Formula	Symmetry	System	Method	Remark	Result
Ga3AlP4	P-43m	Sr_Ga, alloy with an ordered atomic arrangement	DD-RSH-CAM	a charge may not be stable; this method missed its lab check	ε(0/1+) − Ev 0.07 eV; Ec − ε(0/1+) 2.31 eV
wurtzite GaN	P63mc	interstitial W, charge +2, spin 1, about Cs symmetry, nucleus: Ga with 4 N at 1.91 to 2.00 Å, 2.86 Å from the atom with the most spin	DD-PBE0 on HSE06 geometries	the sign means little, as η is near 1	⁶⁹Ga quadrupolar coupling constant CQ -23.3 MHz
dissociation of adsorbed SiI2OCH(CH3)2 into adsorbed SiIOCH(CH3)2 and I on the Si/Ti-terminated Ti5Si3(0001) surface	-	-	r²SCAN+rVV10//rev-vdW-DF2	not checked against measurements; run without spin, with rev-vdW-DF2's change with spin added; the program warned about an electronic state	ΔrE for separately adsorbed species -1.41 eV
cobalt disilicide (CoSi2)	Fm-3m	random distribution of Co on the Si sublattice, 5.8 per 100 lattice sites, i.e. 9% of the Si sublattice, ferromagnetic initialization	r²SCAN on PBEsol geometries	this functional tends to overestimate metals' moments	density of states at the Fermi level 0.37 states/(eV atom)
IGZO (ZnInGaO4)	R3m	P_In, orientationally averaged, ordered configuration, 1×10²⁰ cm⁻³ defects in the +2 charge state, without scattering by free carriers	r²SCAN + T-matrix and Boltzmann transport	this method missed its lab check on dopants that give free carriers; the defect's scattering is probably a little low; the real, disordered material conducts heat much less well; probably a little high, from the phonon mesh	increase in thermal resistivity at room temperature 11 m K/kW
B-tantalum(V) oxide	-	Co_i	HSE06	-	Co–O nearest-neighbour bond length for charge +5 1.77 Å; Co–O nearest-neighbour bond length for charge +4 1.78 Å; Co–O nearest-neighbour bond length for charge +3 1.86 Å; Co–O nearest-neighbour bond length for charge +2 1.95 Å; Co–O nearest-neighbour bond length for charge +1 2.02 Å
regular Si atom (as a self-trapping site) near the interface of SiO2 on Si3N4	-	2.4 Å from interface 1 in a-Si3N4, coordinated by 4 N	HSE06	one site in one model	net magnetic moment (spin only) in charge state -2 0.00 μB
elemental silicon (Si)	-	Te_Si–Te_Si pair, lowest-energy structure taken separately for each charge	r2SCAN	-	lowest diagonal component of the elastic dipole tensor in its principal axes, for charge state +1 and a Fermi level at the valence band edge (positive if it swells the crystal) 13.8 eV; elastic dipole tensor, middle principal component, q = +1, EF at VBM, positive if the defect expands the lattice 13.8 eV; largest eigenvalue of the defect force-dipole tensor at charge +1, with the Fermi level at the valence band edge (positive when the defect expands the lattice) 18.0 eV
scission of chemisorbed Ni(CO) into adsorbed Ni and adsorbed CO on Al-terminated NiAl(100)	-	-	optB88-vdW//rev-vdW-DF2	this method puts whole depositions too far uphill	ΔrE for separately adsorbed species 0.16 eV
zinc-blende ZnSe	F-43m	Cr on Zn's site, net spin 3 μB at charge +1 and 4 μB at charge 0	HSE06 + one-dimensional multiphonon theory	from an extrapolated curve; such values missed their lab check badly, and real capture can be far faster	direct multiphonon-emission cross section for valence-band hole capture at room temperature, q = 0 1.4e-14 cm²; direct multiphonon-emission cross section for valence-band hole capture at 150 K, q = 0 1.7e-14 cm²; direct multiphonon-emission cross section for valence-band hole capture at 450 K, q = 0 1.1e-14 cm²; direct multiphonon hole capture coefficient at room temperature for the defect in charge state 0 1.7e-07 cm³/s; activation energy of the hole capture cross section near 300 K for charge state 0 -0.01 eV
m-zirconium oxide	-	Cl_O, O site, CN = 3 (Zr), d_avg = 2.09 Å, M = 1 μB (q = +2), 0 μB (q = +1)	r2SCAN	one charge is never the lowest (negative U); one charge would lose its carrier to a band; the host itself traps this carrier about as well; this method missed its lab check	ε(1+/2+) − Ev -0.21 eV; Ec − ε(1+/2+) 4.36 eV
(101)-oriented α-cristobalite SiO2 with a single-silanol surface concentration of 4.9 × 10¹⁴ cm⁻²	-	O atom (in HORu; bonded to H and Ru; accepting an H bond from O) of the adsorbed product of the step O-Ru(C5H5)* + H2O + H2O → O-Ru(OH)* + CpH + H2O (earlier: RuCp2 binds at O-H and loses Cp as CpH), 0.61 nm⁻² coverage	HSE06 ΔSCF on r²SCAN+rVV10 geometries	its lab check passed, but had no case like this; the product may have lower forms	O 1s core-level binding energy (CLBE, from the surface's pre-adsorption vacuum level, aligned to one measured peak) 536.95 eV; ΔBE(O 1s) vs. the substrate peak -1.01 eV
bare tetragonal SrTiO3(001), TiO2-ended	-	ordered monolayer of C6H6O (R-OH → RO* + H*, R = phenyl, H* on a surface anion), 4.95 molecules per nm², 3 per cell	rev-vdW-DF2	this kind of calculation missed its lab check	adlayer thickness from the outermost atom of the uncoated surface to that of the adsorbates, disregarding hydrogen 5.7 Å
reaction Ni(EtCp)* → Ni(cyclo[C(CHCH3)CHCHCHCH])* + H* on Ni(111)	-	-	harmonic transition-state theory on optB88-vdW//rev-vdW-DF2	the same calculation in rev-vdW-DF2 missed its lab check on barriers; an adsorbate's ring lies on the surface, and has nearly left its metal	log10(k_rev/s⁻¹) at 300 °C, per site at unit coverages 6.4
(10-10) slab in vacuum with 6 cation layers cleaved from bulk wurtzite ZnO (space group P6_3mc)	-	2×1 cell, bare, doped with 2 N for O and 1 O vacancy per 34 Å² cell, dopants in the middle layers	r²SCAN on r²SCAN+rVV10 geometries	not checked against measurements; unsure, as the film's gap is nearly or fully closed in r2SCAN+rVV10	nitrogen incorporation energy with uptake of NH3 and release of H2O 2.949 eV per N; unsigned change in vacuum-level step relative to the undoped film 1.01 eV
amorphous In-Ga oxide (In:Ga = 3:1)	-	O atom (bonded to 3 In; 3.63 Å from the defect) at an O vacancy (charge +2; the missing O was bonded to 3 In and 1 Ga; nearest metals In at 2.0 Å, In at 2.0 Å, Ga at 2.2 Å, In at 2.6 Å and Ga at 3.7 Å)	r2SCAN	not checked against measurements; a learned potential made the glass; without the cell's charged background, about 0.2 eV higher per unit of positive charge; with the core hole its sign may differ	initial-state O 1s core-level shift (CLS) from the mean O binding energy in the defect-free film -0.65 eV; change in the atom's initial-state O 1s binding energy on introducing the defect -0.11 eV
vanadium(III) nitride (VN)	P-6m2	In_V, chemical potentials bounded by the elemental phases or spontaneous vacancy formation, competing compounds not considered	r2SCAN	not checked against measurements; a structure wasn't relaxed in its final electronic state	solution energy of In under V-rich conditions, relative to bulk In 6.81 eV; solution energy of In under N-rich conditions, relative to bulk In 4.10 eV
alpha-quartz GeO2	P3121	Br on O's site	HSE06	the host's gap may be too narrow; this method missed its lab check	ε(1-/1+) − Ev 4.80 eV; Ec − ε(1-/1+) 0.79 eV
β-gallia	C2/m	Ca_Ga–V_O pair, 3 Ga around the O site (mean 1.91 Å) and 6 O around the Ga site (mean 2.00 Å), M = 0 μ_B for charge +1, 1 μ_B for charge 0	HISS	one charge is never the lowest (negative U); one vibration describes it poorly; from an extrapolated curve; such values missed their lab check	dimensionless Huang–Rhys coupling constant S for the defect relaxing in charge state 0 from its charge +1 geometry 95
the reaction CH3C(CH2)NH2* → CH2C(CH2)NH2* + H* on Al/Cu-terminated η2-CuAl(001) (axes b < c < a)	-	-	harmonic transition-state theory on RPBE//rev-vdW-DF2	-	log₁₀ of the forward rate constant kf (s⁻¹) at 200 °C 1.0; log₁₀ of the forward rate constant kf (s⁻¹) at 300 °C 3.2; log₁₀ of the forward rate constant kf (s⁻¹) at 400 °C 4.8; log10(k_rev/s⁻¹) at 300 °C, per site at unit coverages 3.4; log10 of the reactive sticking coefficient at 300 °C -7.2
the reaction Zr(CH3NCH2)* → Zr* + CH3NCH2* on Al-terminated D023-ZrAl3(110)	-	-	harmonic transition-state theory on RPBE//rev-vdW-DF2	-	log₁₀ of the forward rate constant kf (s⁻¹) at 200 °C 0.9; log₁₀ of the forward rate constant kf (s⁻¹) at 300 °C 3.0; log₁₀ of the forward rate constant kf (s⁻¹) at 400 °C 4.4; log10(k_rev/s⁻¹) at 300 °C, per site at unit coverages 10.7
bare Ru(0001) surface	-	band of the rock of CH3 bonded to Ru and Si (the 3rd highest in wavenumber of 3 such; 2 modes per cell) at the reacting site before the step SiMe3* → SiMe2* + Me* (earlier: SiMe3(NMe2) dissociates at its bond to NMe2), cell area 1.0 nm²	r²SCAN+rVV10	such values missed their lab check in r2SCAN+rVV10	intensity-weighted centroid of the harmonic frequencies 697 cm⁻¹; vibrational wavenumber in the harmonic approximation with hydrogen exchanged for deuterium 522 cm⁻¹
AlMe2(OiPr) adsorbed on bare GaAs(110)	-	adsorbed without dissociation, 0.74/nm²	HSE06-D3//r²SCAN+rVV10	the same calculation in r2SCAN+rVV10 missed its lab check; counts from the monomer, though the vapour can be largely dimers	adsorption energy (negative if bound) -1.97 eV
zincblende boron nitride	-	Fe_B–V_B pair, in the energetically most favorable arrangement on its migration route	PBEsol	not checked against measurements	lowest diagonal component of the elastic dipole tensor in its principal axes, for charge state -3 and a Fermi level at the valence band edge (positive if it swells the crystal) 13.1 eV; elastic dipole tensor, middle principal component, q = -3, EF at VBM, positive if the defect expands the lattice 25.3 eV; largest eigenvalue of the defect force-dipole tensor at charge -3, with the Fermi level at the valence band edge (positive when the defect expands the lattice) 31.1 eV
HfO2:Sc (Pca2₁, 6.25% cation-site substitution, 1.56% of O sites vacant for charge balance)	-	coherent with the (001) plane of the polar phase at +3% biaxial strain, in its own most stable orientation, one SQS supercell (Hf30Sc2O63)	r²SCAN+rVV10	-	cell volume normalized per cation site 34.29 Å3; mean in-plane stress (tensile positive) 8.9 GPa
BH3* + Br* → BH2* + HBr* step on the (110) surface of W	-	-	optB88-vdW//rev-vdW-DF2	not checked against measurements	ΔrE for separately adsorbed species 2.26 eV
breaking of the gallium–oxygen bond by H3PO4 in water in the Ga(OH)2(H2O)–OSn(OH)3 cluster model of indium, gallium, zinc or tin oxide (for example IGZO or ITO)	-	3 added explicit waters, c(etchant) = 1 mol/L, via initial addition of the new group to the metal	r²SCAN-D4/SMD//B3LYP-D4	this method missed its lab check; includes the metal's uptake of water; the metal may hold too few waters; forms with a further bridge, which can be much lower, were left out	Gibbs free energy of association of the separated reactants into the reactant complex at 25 °C -99.2 kJ/mol; product-complex free energy at 25 °C, referenced to the free reactants -98.8 kJ/mol
interstitial hydrogen in amorphous indium silicon zinc oxide (In:Si:Zn = 3:1:2)	-	structure 6, 145 atoms per cell, EF = EC, μ = ½E(H2)	HISS	a learned potential made the glass; not checked against measurements; includes a lasting rearrangement of the glass	minimum formation energy across sites in the -1 charge state (O–H configuration with two electrons trapped nearby) -0.71 eV
gas-phase ligand exchange Cu(iPr-amd) + SiH2Cl2 → CuH + SiHCl2N(C(CH3)(NCH(CH3)2))(CH(CH3)2)	-	iPr-amd: N,N'-diisopropylacetamidinate	ωB97X-D3(BJ)	-	bond length r(Cu–N) (reactant 1, reacting bond) 2.02 Å; BO_Mayer(Cu–N) of the reacting bond in reactant 1 0.97; Hirshfeld stockholder charge of the first reactant's copper atom 0.36 e; length of the reacting Si–H bond in the second reactant 1.47 Å; Mayer bond index for the Si-H bond that reacts in the second reactant 0.94; Hirshfeld charge on Si in the second reactant 0.35 e
amorphous In-Ga-Zn oxide (In:Ga:Zn = 1:1:4)	-	In atom (neighbours O at 2.10, 2.11, 2.12, 2.18 and 2.19 Å; nearest metal Zn at 3.03 Å; 5.19 Å from the defect) at an O vacancy with one H 2.5 Å away (charge 0; as H on metal; the missing O was bonded to 1 In, 1 Ga and 2 Zn; the metals nearest to the vacant site are Ga at 1.8 Å, Zn at 2.1 Å, In at 2.4 Å, Zn at 2.5 Å and Ga at 3.3 Å)	r2SCAN	a learned potential made the glass; this form is never the stable one in HSE06	s contribution to the local spin moment in the PAW sphere 0.001 electrons; l = 1 projected spin population in the atom's PAW augmentation sphere 0.001 electrons; nd↑ − nd↓ in the atom's PAW sphere 0.001 electrons
rupture of the Si–N linkage upon HF2⁻ attack on Si(OH)3–NHSiH3 (a molecular model of silicon nitride) in aqueous media	-	6 additional explicit water molecules, 1 M etchant, associative mechanism	ωB97M-V/SMD//B3LYP-D4	this method missed its lab check; ωB97M-V's Si-N barriers are far below those from measured etch rates	activation free energy at 25 °C (largest rise from the reactants or any earlier minimum) 54.4 kJ/mol; per-bond log10 TST rate (rate in s⁻¹) for 1 M etchant at T = 25 °C 3.3; log_10 of the per-bond second-order Eyring rate constant (M⁻¹ s⁻¹) at 25 °C in the dilute limit 3.3
AlClF2 adsorbed on Al-terminated Ni2Al3(10-11)	-	-	rev-vdW-DF2	this method missed its lab check	adsorption energy E_ads (negative = bound) -2.58 eV; energy of formation from Al(s), HCl(g), HF(g) and H2(g) -6.07 eV